Cs₂SbI₅ (I4mm)
functional: r2SCAN+rVV10
in-plane (ab) electron effective mass: 0.57 m_e
c-axis electron effective mass: 0.86 m_e

C₉H₁₁Cd₂NO₁₃ (P1̄)
functional: r2SCAN+rVV10
m_e* along a: 2.5 m_e